Calculations on Bi1 Li3 O4 (P4₂/mnm) with r2SCAN yield a net spin moment of 0.0 μ_B/atom. With r2SCAN, we obtain for C6 Ca1 Fe3 Y2 (Amm2) a net spin moment of 0.0 μ_B/atom. Calculations on Cd1 Co3 S4 (P3m1) with r²SCAN+rVV10 yield a net spin moment of 0.0 μ_B/atom. Calculations on Cu2Hf2O5 (Immm) with r2SCAN yield a net spin moment of 0.0 μ_B/atom. Calculations on Mg14AlCr3O6(CO3)14 (R3) with r2SCAN (remark: the magnetic order is undecided) yield a net spin moment of 0.0 μ_B/atom. With r²SCAN+U, we obtain for Fe1 Ga1 Ni1 O5 Zn1 (P3m1) a net spin moment of 0.2 μ_B/atom. Calculations on O12 V2 Y5 (P1̄) with r²SCAN+U yield a net spin moment of 0.0 μ_B/atom. With r2SCAN, we obtain for Hf1 La2 O12 Ra1 Sc2 Y2 (P1) a net spin moment of 0.0 μ_B/atom.